Calculated properties

At the a learned potential, quasi-harmonic to first order, on a structure that the potential relaxed and DFT didn't level, ZnB4O7 (space group Cmcm) shows a mean linear thermal expansion at 300 K by a learned potential of 3.9 10⁻⁶/K, a mean linear thermal expansion from 300 to 1000 K by a learned potential of 6.1 10⁻⁶/K, a mean Grüneisen parameter at 300 K by a learned potential of 1.00, a thermal pressure coefficient at 300 K by a learned potential of 2.73 MPa/K, a thermal expansion along a at 300 K by a learned potential of 3.3 10⁻⁶/K and a thermal expansion along b at 300 K by a learned potential of 4.6 10⁻⁶/K.
At the a learned potential, quasi-harmonic to first order, on a structure that the potential relaxed and DFT didn't level, magnesium orthogermanate (Mg$_2$GeO$_4$) (space group Fd-3m) shows a mean linear thermal expansion at 300 K by a learned potential of 6.4 10⁻⁶/K, a mean linear thermal expansion from 300 to 1000 K by a learned potential of 8.4 10⁻⁶/K, a mean Grüneisen parameter at 300 K by a learned potential of 1.18, a thermal pressure coefficient at 300 K by a learned potential of 3.41 MPa/K, a thermal expansion along a at 300 K by a learned potential of 6.4 10⁻⁶/K and a thermal expansion along b at 300 K by a learned potential of 6.4 10⁻⁶/K.
At the a learned potential, quasi-harmonic to first order, on a structure that the potential relaxed and DFT didn't level, TiRh2Cu (space group P4/mmm) shows a mean linear thermal expansion at 300 K by a learned potential of 9.5 10⁻⁶/K, a mean linear thermal expansion from 300 to 1000 K by a learned potential of 10.0 10⁻⁶/K, a mean Grüneisen parameter at 300 K by a learned potential of 2.09, a thermal pressure coefficient at 300 K by a learned potential of 6.05 MPa/K, a thermal expansion along a at 300 K by a learned potential of 14.0 10⁻⁶/K and a thermal expansion along b at 300 K by a learned potential of 14.0 10⁻⁶/K.
According to a learned potential, quasi-harmonic to first order, on a structure that the potential relaxed and DFT didn't, half-Heusler LiMgP (space group F-43m) has a mean linear thermal expansion at 300 K by a learned potential of 14.3 10⁻⁶/K, a mean linear thermal expansion from 300 to 1000 K by a learned potential of 16.1 10⁻⁶/K, a mean Grüneisen parameter at 300 K by a learned potential of 1.23, a thermal pressure coefficient at 300 K by a learned potential of 2.45 MPa/K, a thermal expansion along a at 300 K by a learned potential of 14.3 10⁻⁶/K and a thermal expansion along b at 300 K by a learned potential of 14.3 10⁻⁶/K.